HfNbCoSi2 in C2/m, (010) facet, 5.7 Å thick film by HSE06 → theoretical energy gap 0.0 eV
TaPd12Sn3 in P4/mmm, Ga substituting for Sn (site 2 of 2), 1 in 6 by PET-OMAD-S (machine-learned potential) → energy of substitution -0.1 eV
TaSnS2Se2 in P-3m1, Sb dopant on a S site, substituted fraction x = 1/8 by rSCAN (remark: doubtful: it includes the strain energy of another functional's geometry) → energy of substitution 2.2 eV
Ca2Pd2Cu, (100) film, about 7 Å thick (on the ordered crystal's own axes), with Ba for the outermost Ca by HSE06 → workfunction 2.4 eV
Pt4Ni4Ga, (100) surface slab, thickness: approx. 8 Å, indexing: ordered cell by HSE06 → D(E) averaged from about 0.2 eV below to about 0.2 eV above E_F 0.310 states/eV per atom, spin polarization ratio near the Fermi energy -3.97 %, largest on-site spin moment 1.240 μB
Ti3MoRh2 in P4/mmm, (110) facet, 8.8 Å thick film by PBEsol → specific surface energy 2.3 J m⁻²
Rb2TaF2Br4 in C2/m, Se dopant on a Br site (site 2 of 2), substituted fraction x = 1/16 by PBEsol → D(E) averaged from about 0.4 eV below to about 0.4 eV above E_F 0.274 states/eV per atom
LaPd6Cu6 in C2/m, neutral N interstitial, 26-atom cell, from the pure elements by r²SCAN → defect formation enthalpy ΔH_f 1.3 eV
TaIr in Pmma, As dopant on an Ir site (site 1 of 2), substituted fraction x = 1/12 by HSE06 → D(E) averaged from about 0.4 eV below to about 0.4 eV above E_F 0.570 states/eV per atom
Ga3N2As in P63mc, Mn dopant on a Ga site (next to 4 N), substituted fraction x = 1/24 by r²SCAN (remark: doubtful: the moment doesn't fit the electron count, so bands are partly filled on this k-mesh) → theoretical occupied-unoccupied gap 0.000 eV
YFe4Ge2, (100) surface slab, approx. thickness 7 Å, Si instead of the outermost Ge by PBEsol+DMFT → theoretical energy gap 0.0 eV
La2VIr4Si3 in P-4m2, Ge substituting for Si (5-fold site), 1 in 9 by PBEsol (remark: doubtful: it relaxed to a cell whose proportions differ from the given one's by over 8%) → energy of substitution 0.7 eV
Sr2InSn in Fm-3m, (110) facet, 8.5 Å thick film by vdW-DF-cx (remark: doubtful: it includes the strain energy of another functional's geometry) → specific surface energy 0.7 J m⁻²
tetragonal silver indium selenide, (110) facet, 4.3 Å thick film by LDA → CBM depth below vacuum 4.2 eV
NaLiBe2As2 in P-3m1, (11-20) facet, 9.5 Å thick film by r²SCAN → specific surface energy 0.7 J m⁻²
Sr4Zn4BiAs3F4 in I4mm by HSE06 → formation energy per atom -2.0 eV per atom